Calculated properties

According to r2SCAN + SOC, tetragonal Pt$_{2}$Si$_{2}$Y (I4/mmm) (remark: not checked against measurements; the lattice has imaginary phonons at 295 K in one or more functionals) has a product of bulk resistivity and electron mean free path for current along a, with constant mean free path of 13.6 ×10⁻¹⁶ Ω m², a ρ₀λ product along c (constant mean free path approximation) of 10.1 ×10⁻¹⁶ Ω m² and a (ρ₀λ)_avg, average over transport directions, constant mean free path of 12.2 ×10⁻¹⁶ Ω m².
At the r2SCAN-D4//ωB97X-D3(BJ) level, the product complex of the gas-phase ligand exchange Ru(acac)2(CO)2 + SiH2I2 → Ru(acac)I(CO)2 + SiH2IOC(CH3)(CHC(CH3)(O)) (singlet; acac: acetylacetonate) (remark: not checked against measurements) shows a H$_{rel}$ (298 K, separated reactants as zero) of -72.9 kJ/mol.
According to r²SCAN, a Si dangling bond (backed by three C) with added OH near the interface of nitrided SiO2 on the polar faces of 4H-SiC (0.7 Å from interface 1 into the 4H-SiC, Si-face (0001) 4H-SiC in contact with nitrided SiO$_{2}$) (remark: one site in one model; the site was built around H, so may be tight; a lower structure may be missing; its depth differs with its charge; not checked against measurements) has a passivation reaction energy (negative if exothermic) exchanging atoms with O2 molecules and H2 molecules (Fermi level at mid-gap of 4H-SiC) of -5.02 eV and a passivation energy using H$_{2}$O, liberating 1/2 H$_{2}$, negative when exothermic, with E$_{F}$ at gap centre of 4H-SiC of -2.54 eV.
According to DD-PBE0 on HSE06 geometries, interstitial Rh (Rh$_\text{i}$) in gallium nitride (GaN) (charge state 0, total spin 1/2, approximate point group C1) has a combined contribution of all gallium atoms to the net spin magnetisation of 0.03 electrons, a combined contribution of all nitrogen atoms to the net spin magnetisation of 0.39 electrons and a combined contribution of all rhodium atoms to the net spin magnetisation of 0.58 electrons.
At the r2SCAN on HSE06 geometries level, S on O's site next to interstitial Cu in monoclinic HfO2 (P21/c) (charge 0, spin 1/2, on the O site with 3 Hf at a mean 2.08 Å, about C1 symmetry, nucleus: Cu with 2 O at 1.98 to 2.31 Å, 1 S at 2.20 Å and 4 Hf at 2.65 to 2.84 Å, part of the defect and with the most spin) (remark: not checked against measurements; this charge is never the stable one) shows a ⁶³Cu quadrupole coupling constant C$_{Q}$ of -40.8 MHz.
At the rev-vdW-DF2 on r2SCAN+rVV10 geometries level, one Ne atom in amorphous Sc2O3 (at one cell's lowest site, centred 2.21 Å from the nearest atom of the undisturbed glass, closest contact Ne to Sc 2.28 Å) (remark: not checked against measurements; a learned potential made the glass) shows an incorporation energy relative to the isolated gas species (negative if bound) of 1.28 eV.
According to r²SCAN, the C_i–C_i defect pair in cubic cobalt (Co) (Fm-3m) (108-site supercell, C–C distance 4.33 Å, no shared host neighbors, each C coordinated by 6 Co) (remark: not checked against measurements; r2SCAN overstates cobalt's moment) has a binding energy (positive for attraction) of 0.073 eV.
According to ωB97M-V/C-PCM//B3LYP-D4, the aqueous oxidation of the Si-Si bond of SiF$_{3}$-SiH$_{3}$ (a silicon cluster model) by peracetic acid with HF (extra explicit H2O: 3, etchant: 1 M and preassociated, oxidation: multistep) (remark: this method missed its lab check) has a ΔG$_{RC}$ relative to isolated reactants (T = 25 °C) of 25.4 kJ/mol, a relative Gibbs free energy of TS1 (Si-O bond forming and 3 H transfers, 25 °C, separated reactants set to zero) of 41.0 kJ/mol, a free energy of the adduct intermediate relative to the isolated reactants at 25 °C of 43.4 kJ/mol, a G$_{rel}$ of TS2 (Si–O formation, Si–Si and O–O scission, 25 °C, zero at isolated reactants) of 60.1 kJ/mol and a ΔG(separated reactants → product complex) at 25 °C of -536.2 kJ/mol.
According to DD-PBE0 on HSE06 geometries, Hf on Al's site next to a vacancy of Al in alpha-Al2O3 (R-3c) (charge +1, spin 3/2, about C1 symmetry, nucleus: O with 3 Al at 1.89 to 1.95 Å, 3.23 Å from the atom with the most spin) (remark: the ground state is unsure) has an isotropic ¹⁷O hyperfine constant A$_{iso}$ of -19.1 MHz, a uniaxial hyperfine constant b of the oxygen-17 nucleus (A∥ = a + 2b) of -42.4 MHz, a C$_{Q}$(¹⁷O) of -13.9 MHz and a ∫(ρ↑ − ρ↓) dV over the atom's Voronoi cell of 0.831 electrons.
According to transition-state theory with Eckart tunneling on PW6B95-D3(BJ)//ωB97X-D3(BJ), the gas-phase ligand-exchange reaction TaCl$_{5}$ + GeH$_{4}$ → TaHCl$_{4}$ + GeH$_{3}$Cl (remark: not checked against measurements) has a log10 of the bimolecular rate constant in cm³/(molecule·s) at 100 °C (high-pressure limit) of -25.2, a log10 of the bimolecular rate constant in cm³/(molecule·s) at 200 °C (high-pressure limit) of -22.6, a log10 of the bimolecular rate constant in cm³/(molecule·s) at 300 °C (high-pressure limit) of -20.9 and a log10 of the bimolecular rate constant in cm³/(molecule·s) at 400 °C (high-pressure limit) of -19.6.
According to HSE06 on r2SCAN geometries, a Ga atom (bonded to 5 O; 3.60 Å from the defect) at an O vacancy holding two H (charge +2; as one H on metal and a hydroxyl; the missing O was bonded to 2 In and 2 Ga; nearest metals Ga at 1.8 Å, Ga at 1.9 Å, In at 2.7 Å, In at 3.2 Å and Ga at 3.5 Å) in amorphous oxide of In and Ga in the atomic ratio 2:1 (remark: such values missed their lab check; a learned potential made the glass; includes a lasting rearrangement of the glass) has a C_Q (e²qQ/h) of ⁷¹Ga of -20.2 MHz.
According to HSE06 at r2SCAN's lattice, Ga on As's site next to N on As's site in zinc-blende GaAs (F-43m) (charge -1, Cs symmetry, local vibrational mode: the highest of 3) (remark: the cell may be too small) has a harmonic vibrational frequency (64-site supercell, single k-point) of 495 cm^-1.
At the r2SCAN on HSE06 geometries level, Al on Zr's site next to Sc on Zr's site in monoclinic ZrO2 (P21/c) (charge -1, spin 1/2, about C1 symmetry, nucleus: Zr with 7 O at 2.05 to 2.30 Å, 4.76 Å from the atom with the most spin) (remark: this charge is never the stable one) shows a ⁹¹Zr quadrupole coupling constant C$_{Q}$ of -27.9 MHz and a ∫(ρ↑ − ρ↓) dV over the atom's Voronoi cell of 0.001 electrons.
At the r2SCAN+rVV10 on rescaled r2SCAN geometries level, F trapped at a vacancy in Nb (Im-3m) (vacancies in equilibrium, under 1 bar each of HF and H2, if no compound forms) (remark: not checked against measurements) shows a common logarithm of the equilibrium F-to-host atom ratio in solid solution at 100 °C of -25.7, a common logarithm of the equilibrium F-to-host atom ratio in solid solution at 400 °C of -15.8 and a common logarithm of the equilibrium F-to-host atom ratio in solid solution at 800 °C of -11.1.
At the HSE06 on r2SCAN geometries level, an O atom (bonded to 2 In and 1 Zn; 1.58 Å from the defect) at interstitial H (charge -1; as a hydroxyl; nearest metals In at 2.5 Å, In at 2.5 Å, In at 2.7 Å, Zn at 2.8 Å and In at 2.9 Å) in amorphous oxide of In and Zn in the atomic ratio 1:1 (remark: such values missed their lab check; a learned potential made the glass; it may ionize in a larger cell; metals trap two of the electrons, and in HSE06 such forms are almost never as stable as charge +1) shows a ¹⁷O quadrupole coupling C_Q (eQV_zz/h) of 3.45 MHz.
According to DD-r2SCAN, Cl incorporated on the O sublattice (Cl$_\text{O}$) in cuprite cuprous oxide (spin-polarized, total moment 1 μB at charge state 0 and 0 μB at charge state -1, not the lowest-energy structure but a metastable one at charge state 0) (remark: it has rearranged away from the named sites; one charge is never the lowest (negative U); from an extrapolated curve; such barriers missed their lab check, and real ones can be far lower) has a classical barrier for hole capture at charge state -1 (configuration-coordinate diagram) of 1.05 eV.
According to ωB97M-V//r2SCAN+rVV10, SiMe4 adsorbed on bare InP(110) (associative (non-dissociative) adsorption at 0.68 nm⁻²) (remark: the same calculation in r2SCAN+rVV10 missed its lab check) has an adsorption energy, defined as E(adsorbate/surface) − E(surface) − E(free adsorbate) of -0.63 eV.
According to HISS, an O vacancy defect complexed with In incorporated on the Zn sublattice (Vac$_\text{O}$–In$_\text{Zn}$) in zinc oxide (ZnO) (overall spin moment 1 μB when the defect charge is +2, 0 μB when it is +1) (remark: one charge is never the lowest (negative U); the pair isn't bound at some charges) has a generalised configuration coordinate offset ΔQ between the +2 and +1 charge states of 5.04 amu^½ Å and a largest atom displacement on changing charge state, +2/+1 of 0.30 angstrom.
At the transition-state theory on RPBE level, an adsorbed Ta monomer on Cu(111) stretched biaxially by 1.5% (remark: not checked against measurements; the prefactor is assumed, and may be tenfold off; only a scale, as the barrier is under 3 kT) shows a per-path rate constant for hopping in the lowest-barrier direction at 25 °C of 1.1e+12 s⁻¹, a per-path rate constant for hopping in the lowest-barrier direction at 100 °C of 2e+12 s⁻¹, a per-path rate constant for hopping in the lowest-barrier direction at 250 °C of 4.1e+12 s⁻¹ and a per-path rate constant for hopping in the lowest-barrier direction at 400 °C of 6.6e+12 s⁻¹.
At the r2SCAN with HSE06 band edges level, interstitial N (N$_\text{i}$) in orthorhombic perovskite lead zirconate (Pbam) (remark: a lower state may be missing; a further charge may be stable) shows a highest thermodynamically stable charge state of 5 e.
According to r2SCAN with HSE06 band edges, interstitial Ru (Ru$_\text{i}$) in luzonite-type AlAs$_{4}$Ga$_{3}$ (atomically ordered alloy) (remark: a lower state may be missing) has a highest thermodynamically stable charge state of 2 e and a lowest value of q among the stable charge states of 0.00 e.
According to PBEsol ΔSCF on r2SCAN+rVV10 geometries, an N atom (in C4H13MoN2O; bonded to 2 C and Mo; one of 2 alike) of the adsorbed product of the step O-Mo(NMe2)3* + H2O → O-Mo(NMe2)2(OH)* + HNMe2 (earlier: Mo(NMe2)4 binds at O-H and loses NMe2 as HNMe2) on (101) face of alpha-cristobalite SiO$_{2}$ carrying 4.9 hydroxyls per square nanometre as single silanols (surface coverage 0.61 nm⁻²) (remark: its lab check passed, but had no case like this; not fully relaxed in its magnetic state; the product may have lower forms) has a BE(N 1s) relative to E$_{vac}$ of the surface prior to adsorption (single-line experimental calibration) of 404.01 eV.
According to RPBE//rev-vdW-DF2, CH$_{3}$NCH on the (001) face of Al/Cu-terminated η2-CuAl in the b < c < a setting (remark: the same calculation in rev-vdW-DF2 missed its lab check) has a ΔE$_{f}$ (vs. CH$_{4}$(g), NH$_{3}$(g), H$_{2}$(g)) of 2.45 eV.
At the PW6B95-D3(BJ)//ωB97X-D3(BJ) level, the reaction of Ga(NH$_{2}$)F$_{2}$ with NH$_{3}$ to form Ga(NH$_{2}$)$_{2}$F and HF in the gas phase shows a ΔH$_{rxn}$ at 298 K of 45.0 kJ/mol.